DFT results

Sr2PtSn [P21/m] | r²SCAN | Sr 4d partial density of states at the Fermi level per eV per Sr atom 0.13 | Pt 5d partial density of states at the Fermi level per eV per Pt atom 0.13 | Sn 5s partial density of states at the Fermi level per eV per Sn atom 0.006 | Sn 5p partial density of states at the Fermi level per eV per Sn atom 0.38